Compound & Symmetry & Theory & Remark & Energy of formation [eV/atom] \\
\hline
NbMoN2 & P-3m1 & DFT (r2SCAN) & doubtful: the cell's symmetry or starting geometry may have kept it from a lower structure & -0.81 \\